Simulation summary

According to DFT (r2SCAN), tetragonal Al5MnHf [P4/mmm] has a Hf 5d projected DOS at the Fermi level (states/eV per Hf atom) of 0.47, a Mn 3d projected DOS at the Fermi level (states/eV per Mn atom) of 0.60 and an Al 3p projected DOS at the Fermi level (states/eV per Al atom) of 0.13.